Within DD-PBE0 on HSE06 geometries, Sc replacing Si neighboring vanadium replacing Si in 4H-SiC (4H polytype, charge -1, spin 1/2, on the quasi-cubic site of Si and the quasi-cubic site of Si, about C1 symmetry, nucleus: Si with 4 C at 1.83 to 1.91 Å, 3.09 Å from the atom with the most spin) (remark: the isotropic part lacks core polarization) is found to have an A_iso(²⁹Si) of -35.8 MHz and an A_dip(²⁹Si) (A∥ = A_iso + 2A_dip) of -1.71 MHz.